Computed values

- product complex of the gas-phase abstraction Al(N(CH3)2)3 + O → Al(CH3NCH2)(N(CH3)2)2 + OH, triplet: ωB97X-D3(BJ) C-H distance (bond that the reaction breaks) 4.02 Å, C-H Mayer bond order (bond that the reaction breaks) 0.00, O-H distance (bond that the reaction forms) 0.96 Å, O-H Mayer bond order (bond that the reaction forms) 0.94
- transition state of the gas-phase abstraction Pt(MeCp)(CH3)3 + O → Pt(MeCp)(CH2)(CH3)2 + OH, triplet path: ωB97X-D3(BJ) C-H distance (breaking bond) 1.23 Å, C-H Mayer bond order (breaking bond) 0.67, O-H distance (forming bond) 1.32 Å, O-H Mayer bond order (forming bond) 0.38
- product complex of the gas-phase abstraction Ru(C6H6)(chd) + O → Ru(cyclo[CH2CHCHCHCHCH])(C6H6) + OH, triplet; chd: 1,3-cyclohexadiene: ωB97X-D3(BJ) C-H distance (bond that the reaction breaks) 4.02 Å, C-H Mayer bond order (bond that the reaction breaks) 0.00, O-H distance (bond that the reaction forms) 0.96 Å, O-H Mayer bond order (bond that the reaction forms) 0.97
- bimolecular gas-phase abstraction step CF3 + Al(C2H5)3 → CHF3 + Al(CH3CH)(C2H5)2: ωB97X-D3(BJ) C-H distance (reacting bond in the first reactant) 1.11 Å, C-H Mayer bond order (reacting bond in the first reactant) 0.90, Hirshfeld charge on the Al in the first reactant 0.57 e, Hirshfeld charge on the C at the reaction site in the first reactant -0.26 e
- product complex of the gas-phase abstraction Co(tmeda)Cl2 + NH2 → Co(CH3N(CH3)CH2CHN(CH3)CH3)Cl2 + NH3, triplet; tmeda: tetramethylethylenediamine: ωB97X-D3(BJ) (remark: spin-contaminated) C-H distance (bond that the reaction breaks) 4.99 Å, C-H Mayer bond order (bond that the reaction breaks) 0.00, N-H distance (bond that the reaction forms) 1.01 Å, N-H Mayer bond order (bond that the reaction forms) 0.98
- reactant complex of the gas-phase abstraction by CH3 from V(N(CH3)2)4, giving V(CH3NCH2)(N(CH3)2)3 and CH4, triplet: ωB97X-D3(BJ) C-H distance (bond that the reaction breaks) 1.10 Å, C-H Mayer bond order (bond that the reaction breaks) 0.94, C-H distance (bond that the reaction forms) 2.93 Å, C-H Mayer bond order (bond that the reaction forms) 0.00
- pre-reactive complex of the abstraction Pt(CH3)2(CO)2 + O → Pt(CH2)(CH3)(CO)2 + OH in the gas phase, triplet: ωB97X-D3(BJ) C-H distance (bond that the reaction breaks) 1.10 Å, C-H Mayer bond order (bond that the reaction breaks) 0.95, O-H distance (bond that the reaction forms) 2.75 Å, O-H Mayer bond order (bond that the reaction forms) 0.00
- the product complex of the gas-phase abstraction Pt(MeCp)(CH3)3 + F → Pt(MeCp)(CH2)(CH3)2 + HF, doublet: ωB97X-D3(BJ) C-H distance (bond that the reaction breaks) 1.89 Å, C-H Mayer bond order (bond that the reaction breaks) 0.19, F-H distance (bond that the reaction forms) 0.96 Å, F-H Mayer bond order (bond that the reaction forms) 0.86
- reactant complex of the gas-phase abstraction Mo((CH3)3CN)2(N(CH3)2)2 + CH3 → Mo((CH3)3CN)2(CH3NCH2)(N(CH3)2) + CH4, doublet: ωB97X-D3(BJ) C-H distance (bond that the reaction breaks) 1.11 Å, C-H Mayer bond order (bond that the reaction breaks) 0.95, C-H distance (bond that the reaction forms) 3.13 Å, C-H Mayer bond order (bond that the reaction forms) 0.00
- the gas-phase abstraction Ta((CH3)3CN)(N(CH3)2)3 + CH3 → Ta((CH3)3CN)(CH3NCH2)(N(CH3)2)2 + CH4: ωB97X-D3(BJ) C-H distance (reacting bond in the first reactant) 1.10 Å, C-H Mayer bond order (reacting bond in the first reactant) 0.95, Hirshfeld charge on the Ta in the first reactant 0.67 e, Hirshfeld charge on the C at the reaction site in the first reactant -0.07 e
- reactant complex of the gas-phase abstraction Ni(EtCp)2 + OH → Ni(cyclo[C(CH2CH2)CHCHCHCH])(EtCp) + H2O, doublet: ωB97X-D3(BJ) C-H distance (bond that the reaction breaks) 1.10 Å, C-H Mayer bond order (bond that the reaction breaks) 0.97, O-H distance (bond that the reaction forms) 2.71 Å, O-H Mayer bond order (bond that the reaction forms) 0.00
- gas-phase abstraction TS for Al(C2H5)3 + Br → Al(C2H4)(C2H5)2 + HBr, doublet path: ωB97X-D3(BJ) C-H distance (breaking bond) 1.76 Å, C-H Mayer bond order (breaking bond) 0.20, Br-H distance (forming bond) 1.53 Å, Br-H Mayer bond order (forming bond) 0.69
- intermediate of the gas-phase oxidative addition Ir(C2H4)Cp + CH4 → IrH(C2H4)(CH3)Cp, singlet, with both the old and the new bonds: ωB97X-D3(BJ) C-H distance (bond that the reaction breaks) 1.16 Å, C-H Mayer bond order (bond that the reaction breaks) 0.79, Ir-C distance (bond that the reaction forms) 2.48 Å, Ir-C Mayer bond order (bond that the reaction forms) 0.25, Ir-H distance (bond that the reaction forms) 1.83 Å, Ir-H Mayer bond order (bond that the reaction forms) 0.23
- the reactant complex of the gas-phase abstraction Zn(CH3)2 + NH2 → Zn(CH2)(CH3) + NH3, doublet: ωB97X-D3(BJ) C-H distance (bond that the reaction breaks) 1.09 Å, C-H Mayer bond order (bond that the reaction breaks) 0.97, N-H distance (bond that the reaction forms) 3.06 Å, N-H Mayer bond order (bond that the reaction forms) 0.00
- transition state of the gas-phase abstraction Sc(Me-amd)Cp2 + CH3 → Sc(CH3NC(CH3)NCH2)Cp2 + CH4, doublet path; Me-amd: N,N'-dimethylacetamidinate: ωB97X-D3(BJ) C-H distance (breaking bond) 1.26 Å, C-H Mayer bond order (breaking bond) 0.62, C-H distance (forming bond) 1.49 Å, C-H Mayer bond order (forming bond) 0.42
- reactant complex of the gas-phase abstraction Ru(C2H5)Cp(CO)2 + Br → Ru(CH3CH)Cp(CO)2 + HBr, doublet: ωB97X-D3(BJ) C-H distance (bond that the reaction breaks) 1.10 Å, C-H Mayer bond order (bond that the reaction breaks) 0.94, Br-H distance (bond that the reaction forms) 5.39 Å, Br-H Mayer bond order (bond that the reaction forms) 0.00
- reactant complex of the gas-phase abstraction Pt(MeCp)(CH3)3 + F → Pt(cyclo[C(CH2)CHCHCHCH])(CH3)3 + HF, doublet: ωB97X-D3(BJ) C-H distance (bond that the reaction breaks) 1.10 Å, C-H Mayer bond order (bond that the reaction breaks) 0.93, F-H distance (bond that the reaction forms) 2.40 Å, F-H Mayer bond order (bond that the reaction forms) 0.00
- gas-phase abstraction TS for B(CH3)3 + Cl → B(CH2)(CH3)2 + HCl, doublet path: ωB97X-D3(BJ) C-H distance (breaking bond) 1.31 Å, C-H Mayer bond order (breaking bond) 0.50, Cl-H distance (forming bond) 1.53 Å, Cl-H Mayer bond order (forming bond) 0.50
- bimolecular gas-phase abstraction step NH2 + Al(C2H5)3 → NH3 + Al(C2H4)(C2H5)2: ωB97X-D3(BJ) C-H distance (reacting bond in the first reactant) 1.10 Å, C-H Mayer bond order (reacting bond in the first reactant) 0.96, Hirshfeld charge on the Al in the first reactant 0.57 e, Hirshfeld charge on the C at the reaction site in the first reactant -0.12 e